We ran PBEsol on r2SCAN geometries on interstitial Ga in amorphous WSi$_{2}$ (relaxed from the largest voids, mean over sites) (remark: the same calculation in r2SCAN missed its lab check; a learned potential made the glass; other atoms move most in some hops; single hops understate the barrier to diffusion) and found that its energy barrier of the most facile single hop is 0.64 eV and its E$_{sol}$ at the saddle point of the easiest hop, referenced to bulk Ga is 1.08 eV.

When interstitial Ta in amorphous Ni$_{55}$W$_{45}$ (relaxed from the largest voids, mean over sites) is calculated with PBEsol on r2SCAN geometries (remark: the same calculation in r2SCAN missed its lab check; a learned potential made the glass; single hops understate the barrier to diffusion), the energy barrier of the most facile single hop is 2.54 eV.

We ran RPBE on r2SCAN geometries on interstitial Pd in amorphous Ta$_{50}$C$_{25}$N$_{25}$ (relaxed from the largest voids, mean over sites) (remark: the same calculation in r2SCAN missed its lab check; a learned potential made the glass; the glass settled further at some sites; single hops understate the barrier to diffusion) and found that its energy barrier of the most facile single hop is 1.64 eV and its E$_{sol}$ at the saddle point of the easiest hop, referenced to bulk Pd is 2.10 eV.

We ran PBEsol on r2SCAN geometries on interstitial Ag in amorphous Ni$_{55}$W$_{45}$ (relaxed from the largest voids, mean over sites) (remark: the same calculation in r2SCAN missed its lab check; a learned potential made the glass; other atoms move most in some hops; single hops understate the barrier to diffusion) and found that its energy barrier of the most facile single hop is 1.80 eV.